crystal & system & method & remark & result \\
\hline
isolated Cd atom on suspended pristine graphene & as-landed position, N$_{sheet}$ = 72 with PBC & r2SCAN+rVV10 & - & work function on the side with the atom 4.36 eV \\
a rearranged form of bare C54-TiSi2(001), after adsorbing 7.7 Cl per nm² & 1.57 nm² cell & RPBE//r2SCAN+rVV10 & a rebuilt layer, which a real surface needn't reach & work function Φ 5.33 eV; work-function difference, modified minus unmodified surface 1.03 eV \\